compound, space group, method, result
BaSrCoF6, P-31c, r²SCAN+U, average spin moment per Co atom including induced moments 3 Bohr magnetons
Co6NiY12, "Im-3, #204", r2SCAN, average local spin moment of cobalt inside atom-centered spheres 0.97 Bohr magnetons
Be13Ca, "Fm-3c, #226", r2SCAN, ε2 at 0.5 eV excluding the intraband (Drude) term 28; ε2 at 0.75 eV excluding the intraband (Drude) term 22; ε2 at 1 eV excluding the intraband (Drude) term 23; ε2 at 1.25 eV excluding the intraband (Drude) term 32; ε2 at 1.5 eV excluding the intraband (Drude) term 33; ε2 at 2 eV excluding the intraband (Drude) term 22
Ag2F3, "R-3c, #167", r2SCAN, ε2 at 3 eV excluding the intraband (Drude) term 0.14; ε2 at 5 eV excluding the intraband (Drude) term 0.86